Crystal  Case  Theory  Remark  min. E_seg, E(most stable segregation site) − E(most stable site in bulk Ir) [eV]
W at the Σ7 (321)[-111] symmetric tilt grain boundary in fcc Ir  1.21 solute atoms per nm²  RPBE  the same calculation in r2SCAN missed its lab check; the solute's site lies off the boundary plane  -0.01